Computed values

| formula | symmetry | method | remark | alloy formation enthalpy from the Fd-3m parent compounds MgAl₂O₄ and ZnAl₂O₄ [meV atom⁻¹] |
|---|---|---|---|---|
| ordered Mg₀.₅Zn₀.₅Al₂O₄ | F-43m | LAK | doubtful: it includes the strain energy of another functional's geometry | -1.081 |